Simulation summary

Q: What does HSE06 give for a selenium-on-phosphorus substitution (Se_P) in tetragonal Al3 Ga3 N4 P2 (P-4m2, tetragonal) (substitution level 1/8) (remark: doubtful)?
A: The calculated widest gap in the density of states around EF is 1.063 eV.